Calculated properties

According to DFT-PBEsol, Y/F co-substituted polar orthorhombic Hf0.5Zr0.5O2, Y at 3.12% of the cation sublattice and F at 1.56% of the anion sublattice (stress-free, one quasi-random Zr16Hf15YO63F cell, single domain, axis 1 the long one and 3 along the polarization as counted from fluorite) (remark: not checked against measurements) has a piezoelectric constant e33 of -1.40 C/m², a piezoelectric constant e31 of -1.51 C/m², a piezoelectric constant e32 of -1.56 C/m², a piezoelectric constant e15 of -0.24 C/m² and a piezoelectric constant e24 of 0.72 C/m².
At the DFT-HSE06 level, polar orthorhombic (Pca21) HfO2 with Ca on 6.25% of the cation sites and Nb on 12.5% of the cation sites (stress-free, one quasi-random Hf26Nb4Ca2O64 cell, single domain, axis 1 the long one and 3 along the polarization as counted from fluorite) (remark: not checked against measurements; linear only in small strains) shows a piezoelectric constant e33 of -1.23 C/m², a piezoelectric constant e31 of -2.42 C/m², a piezoelectric constant e32 of -1.60 C/m², a piezoelectric constant e15 of -0.29 C/m² and a piezoelectric constant e24 of 0.81 C/m².
At the DFT (LDA) level, Li-doped polar orthorhombic HfO2 (Pca2₁) with Li on 6.25% of cation sites and charge-compensating vacancies on 4.69% of O sites (stress-free, one quasi-random Hf30Li2O61 cell, single domain, axis 1 the long one and 3 along the polarization as counted from fluorite) (remark: not checked against measurements) shows a piezoelectric constant e33 of -0.38 C/m², a piezoelectric constant e31 of 0.64 C/m², a piezoelectric constant e32 of -0.96 C/m², a piezoelectric constant e15 of 0.23 C/m² and a piezoelectric constant e24 of 0.85 C/m².
At the DFT (LDA) level, yttrium-doped wurtzite ZnO (4.17% of the cation sites) with 2.08% compensating cation vacancies (stress-free, one quasi-random Zn45Y2O48 cell, single domain) (remark: not checked against measurements) shows a piezoelectric constant e33 of 1.41 C/m², a piezoelectric constant e31 of -0.54 C/m², a piezoelectric constant e15 of -0.46 C/m² and a piezoelectric constant e31,f of a clamped film of -1.23 C/m².
According to DFT-HSE06, Tm-doped polar orthorhombic Hf0.5Zr0.5O2 (Pca2₁) with Tm on 12.5% of cation sites and charge-compensating vacancies on 3.12% of O sites (stress-free, one quasi-random Hf14Zr14Tm4O62 cell, single domain, axis 1 the long one and 3 along the polarization as counted from fluorite) (remark: not checked against measurements; functionals disagree widely) has a piezoelectric constant e33 of -0.42 C/m².
According to r2SCAN+rVV10, polar orthorhombic (Pca21) Hf0.5Zr0.5O2 with Ca on 6.25% of the cation sites and Ta on 12.5% of the cation sites (stress-free, one quasi-random Hf13Zr13Ta4Ca2O64 cell, single domain, axis 1 the long one and 3 along the polarization as counted from fluorite) (remark: not checked against measurements) has a piezoelectric constant e33 of -1.67 C/m², a piezoelectric constant e31 of -1.81 C/m², a piezoelectric constant e32 of -1.69 C/m², a piezoelectric constant e15 of -0.19 C/m² and a piezoelectric constant e24 of 0.76 C/m².
At the DFT (LDA) level, wurtzite ZnO with Cd on 8.33% of the cation sites ((0001) film at +1% biaxial strain, one quasi-random Zn44Cd4O48 cell, single domain) (remark: not checked against measurements) shows a piezoelectric constant e33 of 1.49 C/m², a piezoelectric constant e31 of -0.61 C/m², a piezoelectric constant e15 of -0.50 C/m² and a piezoelectric constant e31,f of a clamped film of -1.46 C/m².
According to DFT-PBEsol, polar orthorhombic (Pca21) Hf0.5Zr0.5O2 with Ca on 3.12% of the cation sites and W on 3.12% of the cation sites (stress-free, one quasi-random Hf15Zr15CaWO64 cell, single domain, axis 1 the long one and 3 along the polarization as counted from fluorite) (remark: not checked against measurements) has a piezoelectric constant e33 of -1.49 C/m², a piezoelectric constant e31 of -1.90 C/m², a piezoelectric constant e32 of -1.62 C/m², a piezoelectric constant e15 of -0.28 C/m² and a piezoelectric constant e24 of 0.71 C/m².
According to DFT (LDA), polar orthorhombic (Pca21) Hf0.25Zr0.75O2 with Ga on 12.5% of the cation sites and compensating vacancies on 3.12% of the O sites (stress-free, one quasi-random Zr21Hf7Ga4O62 cell, single domain, axis 1 the long one and 3 along the polarization as counted from fluorite) (remark: not checked against measurements; the polar phase is strongly distorted) has a piezoelectric constant e33 of -1.93 C/m², a piezoelectric constant e31 of 1.97 C/m², a piezoelectric constant e32 of -2.74 C/m², a piezoelectric constant e15 of 0.03 C/m² and a piezoelectric constant e24 of 1.62 C/m².
According to DFT-PBEsol, wurtzite GaN with Ca on 25% of the cation sites and Nb on 12.5% of the cation sites (stress-free, one quasi-random Ga30Ca12Nb6N48 cell, single domain) (remark: not checked against measurements; functionals disagree widely) has a piezoelectric constant e33 of 0.44 C/m².
At the r2SCAN+rVV10 level, polar orthorhombic (Pca21) Hf0.75Zr0.25O2 with Ge on 6.25% of the cation sites (stress-free, one quasi-random Hf23Zr7Ge2O64 cell, single domain, axis 1 the long one and 3 along the polarization as counted from fluorite) (remark: not checked against measurements) shows a piezoelectric constant e33 of -1.76 C/m², a piezoelectric constant e31 of -2.58 C/m², a piezoelectric constant e32 of -1.80 C/m², a piezoelectric constant e15 of -0.50 C/m² and a piezoelectric constant e24 of 0.77 C/m².
At the DFT (LDA) level, polar orthorhombic (Pca21) ZrO2 with La on 9.38% of the cation sites and V on 9.38% of the cation sites (stress-free, one quasi-random Zr26La3V3O64 cell, single domain, axis 1 the long one and 3 along the polarization as counted from fluorite) (remark: not checked against measurements) shows a piezoelectric constant e33 of -1.61 C/m², a piezoelectric constant e31 of -2.89 C/m², a piezoelectric constant e32 of -2.39 C/m², a piezoelectric constant e15 of -0.45 C/m² and a piezoelectric constant e24 of 1.01 C/m².
At the DFT (LDA) level, polar orthorhombic (space group No. 29) Hf0.5Zr0.5O2 co-substituted with Gd (6.25% of cation sites) and Ge (3.12% of cation sites) plus compensating O-site vacancies (1.56% of O sites) (stress-free, one quasi-random Zr15Hf14Gd2GeO63 cell, single domain, axis 1 the long one and 3 along the polarization as counted from fluorite) (remark: not checked against measurements; functionals disagree widely) shows a piezoelectric constant e33 of -1.38 C/m².
According to DFT-PBEsol, Si-doped polar orthorhombic Hf0.25Zr0.75O2 (Pca2₁) with Si on 3.12% of cation sites (stress-free, one quasi-random Zr24Hf7SiO64 cell, single domain, axis 1 the long one and 3 along the polarization as counted from fluorite) (remark: not checked against measurements) has a piezoelectric constant e33 of -1.61 C/m², a piezoelectric constant e31 of -1.85 C/m², a piezoelectric constant e32 of -1.72 C/m², a piezoelectric constant e15 of -0.37 C/m² and a piezoelectric constant e24 of 0.98 C/m².
At the r2SCAN+rVV10 level, polar orthorhombic (Pca21) Hf0.5Zr0.5O2 with Mg on 3.12% of the cation sites and Ta on 6.25% of the cation sites (stress-free, one quasi-random Zr15Hf14Ta2MgO64 cell, single domain, axis 1 the long one and 3 along the polarization as counted from fluorite) (remark: not checked against measurements) shows a piezoelectric constant e33 of -1.53 C/m², a piezoelectric constant e31 of -1.77 C/m², a piezoelectric constant e32 of -1.67 C/m², a piezoelectric constant e15 of -0.26 C/m² and a piezoelectric constant e24 of 0.70 C/m².
According to DFT (LDA), polar orthorhombic (Pca21) ZrO2 with Ge on 6.25% of the cation sites and Ce on 6.25% of the cation sites (stress-free, one quasi-random Zr28Ge2Ce2O64 cell, single domain, axis 1 the long one and 3 along the polarization as counted from fluorite) (remark: not checked against measurements) has a piezoelectric constant e33 of -3.02 C/m², a piezoelectric constant e31 of -0.62 C/m², a piezoelectric constant e32 of -2.62 C/m², a piezoelectric constant e15 of -0.18 C/m² and a piezoelectric constant e24 of 1.36 C/m².